DFT results

With r²SCAN, we obtain for Ge4LaLiMn5 (space group Cmmm) a ΔHf of -0.38 eV atom⁻¹.
Calculations on In8IrLu2 (space group P4/mmm) (non-spin-polarized) with r²SCAN yield a cell volume per atom of 22.9 Å^3/atom.